Computed values

isolated neutral Hg–Hg diatomic system, pair energy minus the sum of the isolated-atom energies, lowest state found by scalar-relativistic PBE0 (remark: not checked against measurements) -> E_int at R = 2.8 Å 0.180 eV, E_int at R = 3 Å 0.049 eV
the gas-phase reaction GeMe3(OEt) → GeMe3(OH) + C2H4 by transition-state theory on ωB97M(2)//PBE0-D3(BJ) (remark: not checked against measurements) -> log10(k∞/s⁻¹) at 200 °C -15.9, log10(k∞/s⁻¹) at 300 °C -10.7, log10(k∞/s⁻¹) at 400 °C -7.0
unsupported 6-cation-layer (100) slab cleaved from ferroelectric o-HfO₂ (Pca21), polarization axis c, +1.5% applied biaxial strain, adsorbate-free by r2SCAN+rVV10 (remark: not checked against measurements; it may have no barrier to the lower form; only metastable; the k-mesh can miss a band edge) -> mean electron affinity χ of the two faces, referenced to the bulk conduction band minimum 3.09 eV
interstitial O in amorphous In-Ga oxide (In:Ga = 3:1), at a site where it rests at charge 0 as a peroxide ion, with O bonded to Ga at 1.90 Å, In at 2.24 Å, In at 2.45 Å, and O bonded to In at 2.18 Å, In at 2.28 Å, Fermi level at the conduction band minimum, against ½O2 by DD-PBE0 (remark: a learned potential made the glass; not checked against measurements, and a related check on crystals missed; one site in one model) -> energy of formation for charge state 0 0.88 eV, energy of formation for charge state -2 -0.86 eV
zinc-blende gallium monophosphide (space group F4̄3m), phosphorus vacancy defect, charge -2, spin 1/2, about C2 symmetry, nucleus: Ga with 3 P at 2.41 to 2.57 Å and 1 Ga at 2.84 Å, with the most spin, mean of 2 alike by DD-PBE0 on HSE06 geometries (remark: this charge is never the stable one; the isotropic part lacks core polarization) -> gallium-69 contact hyperfine constant 1395 MHz, b(⁶⁹Ga) (axial hf term, A∥ = a + 2b) 19.7 MHz
amorphous InGaZnO4 of low density (4.75 g/cm³) by DFT-r2SCAN (remark: a learned potential made the glass) -> population of 3-fold Zn sites as a share of all Zn 12 %, population of 4-fold Zn sites as a share of all Zn 83 %, population of 5-fold Zn sites as a share of all Zn 4 %
the second transition state in the aqueous cleavage of the Si-O bond of Si(OSiH3)2(CH3)-OSiH3 (a cluster model of a low-k organosilicate) by HF2⁻ with NH4⁺, 3 further explicit waters, etchant at 1 mol/L, its parts already together, associative path; at this point: Si-O breaks and H transfer by B3LYP-D4/C-PCM -> d(Si–O) for the bond to the leaving group 2.127 angstrom, imaginary frequency magnitude 64 cm-1
the gas-phase ligand exchange Al(C2H5)3 + BH3 → AlH(C2H5)2 + BH2CH2CH3 by PBE0-D3(BJ)//ωB97X-D3(BJ) (remark: not checked against measurements) -> heat of reaction ΔH at 298 K -23.8 kJ/mol
O vacancy near the interface of a Hf₀.₅Zr₀.₅O₂ and SiO₂ bilayer on Si(001), Hf₀.₅Zr₀.₅O₂ outermost, 1.8 Å into the amorphous Hf0.5Zr0.5O2 from interface 3, the second interface of SiO2 with Hf0.5Zr0.5O2, at a site bonded to 1 Hf + 1 Si by TASK (remark: one site in one model; a metastable level in HSE06; not converged with the cell's size; a lower structure may be missing; the same calculation in HSE06 missed its lab check) -> +2/+1 trap level above the silicon valence band edge 0.47 eV
wurtzite AlN with Ca on 16.7% of the cation sites and Hf on 16.7% of the cation sites, (0001) film at 0% biaxial strain, one quasi-random Al32Ca8Hf8N48 cell by DFT (LDA) (remark: not checked against measurements) -> ε11^S (static, ⊥ c) 10.08, c-axis static dielectric constant, strain-clamped 12.88
isolated Li⁰–Mn⁰ atom pair, lowest electronic state found, head-on collision, vs. center-of-mass energy by scalar-relativistic ωB97M-V (remark: not checked against measurements) -> turning-point distance for a collision energy of 1 eV 1.911 angstrom, turning-point distance for a collision energy of 3 eV 1.536 angstrom, turning-point distance for a collision energy of 10 eV 1.123 angstrom, turning-point distance for a collision energy of 30 eV 0.859 angstrom, turning-point distance for a collision energy of 100 eV 0.616 angstrom, turning-point distance for a collision energy of 300 eV 0.4175 angstrom
Ti(CH₃)Cl₃* + H* → Ti(CH₃)Cl₂* + HCl* on γ-TiAl(110) (Al termination) by RPBE//rev-vdW-DF2 (remark: may include the slab's own magnetism) -> transition-state energy relative to the separately adsorbed reactants 2.04 eV
aqueous-phase deprotonation step [Ti(C₂O₄)(OH)₂(H₂O)₂] → [Ti(C₂O₄)(OH)₃(H₂O)]⁻ + H⁺, ligand, in any protonation state: oxalate by PBE0-D3(BJ)/SMD//B3LYP-D4 with no outer waters and a literature proton hydration energy (remark: the same calculation in ωB97M-V/SMD missed its lab check; the method's mean absolute error on like measurements is 4.1 log units) -> ionisation constant pKa at 25 °C 1.5
Mo native oxide, modeled as a-MoO₃ with 4.1 OH/nm², reaction [C2H3O2]* + HfCl4 → Cl* + [C2H3O2]HfCl3* at a full inhibitor layer of acetic acid (bound by AcOH + OH* → C2H3O2* + H2O; 4.1 per nm²), less one molecule per cell,, 1.46 nm² periodic slab, gas held at 10 Pa by transition-state theory on rev-vdW-DF2//r2SCAN+rVV10 (remark: not checked against measurements; a structure isn't fully relaxed; one patch of a glass that a learned potential made; other bonds change too; the product can fall back, so it assumes a further step that takes 1 s; the reference layer relaxed to a lower form; with estimated vibrations) -> log10 of net reaction events per site per second at 150 °C, disregarding competing reactions -0.5, log10 of net reaction events per site per second at 250 °C, disregarding competing reactions -3.1, log10 of net reaction events per site per second at 350 °C, disregarding competing reactions -4.8
Cu (space group Fm-3m), Si migration by the vacancy mechanism, path: the lowest for long-range travel, on Cu's site, paired with a vacancy of Cu by DFT-PBEsol -> diffusion barrier 0.72 eV
isolated Br⁰–Kr⁰ atom pair, pair energy minus the sum of the isolated-atom energies, lowest state found by scalar-relativistic PBE0 (remark: not checked against measurements) -> E_int at R = 2.2 Å 2.091 eV, E_int at R = 2.4 Å 0.906 eV, E_int at R = 2.6 Å 0.358 eV, E_int at R = 2.8 Å 0.120 eV, E_int at R = 3 Å 0.025 eV
Si₃Ge (P-4m2) doped with indium to 2.5×10²⁰ cm⁻³ (2.08% of the germanium sites), ordered alloy supercell, periodic charge-neutral doping, pristine r2SCAN lattice constants, SOC not included by LAK on r2SCAN geometries (remark: not checked against measurements) -> ratio of doped to pristine band group velocity at the Fermi level, with supercell folding corrected for 0.93, spectral weight retained by the unfolded band at EF 77 %, In-projected weight of the band at EF 5.5 %, percentage contribution of the replaced atom to the undoped band at the Fermi level 0.7 %
the reaction Al(CH3)2Cl* → Al(CH3)Cl* + CH3* on Mo(110) by rev-vdW-DF2 (remark: this method puts whole depositions too far uphill; a pose with a barely broken bond is lower) -> reaction energy relative to isolated adsorbed species, without coadsorbate interactions -0.19 eV
bare, distorted (100) surface of cubic TaN, C atom (in C4F6; bonded to F and 2 C; one of 2 alike) of reacted octafluorocyclobutane (split into C4F6 (on Ta) and 2 × F (on Ta)), coverage 0.65 × 10¹⁴ cm⁻² by RPBE ΔSCF on r2SCAN+rVV10 geometries (remark: not checked against measurements; the thin slab distorts; the surface is metastable, as it has a lower form; the slab is probably too thin, so it may be 0.4 eV off; other products may be lower) -> core-level C 1s binding-energy shift (relative to C bonded to 2 F and 2 C in gaseous C4F8, after adding the adsorbate-free surface's work function) -5.91 eV
3C-carborundum (space group F4̄3m), chlorine interstitial defect, 1×10²⁰ cm⁻³ of defects in the +1 charge state, neglecting phonon-carrier scattering by PBEsol (partly with r2SCAN force constants) + T-matrix and Boltzmann transport (remark: the same calculation in r2SCAN missed its lab check on dopants that give free carriers; the defect's scattering is probably a little low; may not be converged in the phonon mesh; from a small supercell, whose images affect the defect strongly) -> lattice thermal conductivity (LTC) at T = 200 K 329 W m⁻¹ K⁻¹, lattice thermal conductivity (LTC) at T = 400 K 168 W m⁻¹ K⁻¹, lattice thermal conductivity (LTC) at T = 600 K 118 W m⁻¹ K⁻¹
bare (111)-oriented rhodium surface, C atom (bonded to 3 H and N, and to Rh of the surface) of intact adsorbed Ta(NMe2)5, coverage 1.01 × 10¹⁴ cm⁻² by r2SCAN ΔSCF on r2SCAN+rVV10 geometries (remark: its lab check passed, but had no case like this; at best metastable, as a reacted form is lower) -> C 1s binding energy (referenced to the Fermi level, calibrated to one measured line) 285.22 eV
Si dangling bond back-bonded to three O atoms near the interface of SiO₂ on Si₀.₇₅Ge₀.₂₅(110) strained to Si, 4.3 Å into the amorphous SiO2 from interface 2, total charge 0, reaction: Si• + HF → Si-F + H by LC-ωPBE (remark: one path at one site in one model; not checked against measurements) -> initial-state energy, EIS, with the lone neutral dangling bond and HF in the gas phase as the energy zero 0.09 eV, relative energy of the transition state (zero: separated neutral dangling bond and HF gas molecule) 0.87 eV, energy of the final state with respect to the neutral dangling bond plus free HF -0.92 eV, E(separated products) − E(separated reactants) -1.04 eV
gas-phase reaction Ru(C2H5)Cp(CO)2 + SiH(NH2)3 → RuHCp(CO)2 + Si(NH2)3(CH2CH3), second reactant: a molecular model of a hydride on nitride; surface modeled: silicon nitride by transition-state theory with Eckart tunneling on r2SCAN-D4//ωB97X-D3(BJ) (remark: not checked against measurements; part of the path wasn't followed, so the barrier may be higher) -> log10 of the high-pressure-limit rate constant (cm³ molecule⁻¹ s⁻¹) at 100 °C -38.8, log10 of the high-pressure-limit rate constant (cm³ molecule⁻¹ s⁻¹) at 200 °C -33.9, log10 of the high-pressure-limit rate constant (cm³ molecule⁻¹ s⁻¹) at 300 °C -30.8, log10 of the high-pressure-limit rate constant (cm³ molecule⁻¹ s⁻¹) at 400 °C -28.5
monoclinic ZrO2 (space group P21/c), interstitial N, with the pure elements as reservoirs by rev-vdW-DF2 with HSE06 band edges (remark: a lower state may be missing; not checked against measurements) -> defect formation energy at mid-gap 3.99 eV, preferred defect charge q with the electron chemical potential at mid-gap -1 e
Ti2N (space group P42/mnm), Ag on Ti's site, rich limits set by the pure elements or spontaneous vacancies, ignoring other compounds by optB86b-vdW on r2SCAN geometries (remark: not checked against measurements) -> solution energy of Ag under Ti-rich conditions, relative to bulk Ag 4.12 eV, solution energy of Ag under N-rich conditions, relative to bulk Ag 1.94 eV
In-Zn-O in the amorphous phase (In:Zn at. ratio 1:1), O atom (bonded to 3 In and 1 Zn; 3.88 Å from the defect) at interstitial H (charge +1; as a hydroxyl; nearest metals Zn at 2.3 Å, Zn at 2.5 Å, In at 2.6 Å, Zn at 2.9 Å and In at 2.9 Å) by DFT-r2SCAN (remark: such values missed their lab check; a learned potential made the glass) -> ¹⁷O quadrupolar coupling constant C_Q -2.47 MHz, quadrupolar asymmetry parameter ηQ 0.13
Si (space group Fd-3m), Ti on Si's site at the Lomer edge dislocation, Burgers vector 1/2⟨110⟩, line along ⟨110⟩, glide plane (001), core structure: 5/7 ring, one defect per 15.4 Å of line by DFT-r2SCAN (remark: the crystal between the cell's cores is strongly sheared) -> dNN(Ti) at the dislocation core, q = 0 2.49 angstrom, net atomic charge of Ti at the dislocation core from Löwdin population analysis, charge state 0 0.81 e, lowest-energy site to core center distance (q = 0) 4.4 angstrom, excess Voronoi volume, in the undecorated dislocation core, of the lowest-energy site for defect charge 0 1.9 %
amorphous In-Ga oxide (In:Ga = 1:5), O atom (bonded to 1 In and 2 Ga at 1.86 to 2.10 Å), defect-free, quenched sample 1 by DFT-r2SCAN (remark: such values missed their lab check; a learned potential made the glass) -> ¹⁷O quadrupolar coupling constant C_Q 6.64 MHz, quadrupolar asymmetry parameter ηQ 0.35
the gas-phase dissociative ionization e⁻ + SiH2F2 → SiH2F⁺ + F + 2 e⁻ by r2SCAN-D4//ωB97X-D3(BJ) (remark: not checked against measurements) -> thermodynamic energy threshold E_thr at 0 K 14.91 eV
aqueous cleavage of the Si-Ge bond of Si(OSiH3)3-GeH3 (a cluster model of SiGe under its native oxide) by F⁻, with 3 extra explicit water molecules and 1 M etchant, via an associative route by LC-ωPBE-D3(BJ)/SMD//B3LYP-D4 (remark: this method missed its lab check; in ωB97M-V/SMD it lies below a neighboring minimum, so is no barrier from that side) -> activation free energy from the separated reactants to the first transition state (Si–F bond formation) at 25 °C 50.2 kJ/mol
gaseous GeMe3I, name: iodotrimethylgermane by binary-encounter-Bethe (BEB) theory on Hartree-Fock orbitals with an ωB97M-V threshold (remark: not checked against measurements) -> peak electron-impact TICS 17.7 Å², electron impact energy at maximum σ_ion 63 eV
gaseous ZrCl3, name: zirconium trichloride by PBE0-D3(BJ)//ωB97X-D3(BJ) -> vertical ionization energy 8.06 eV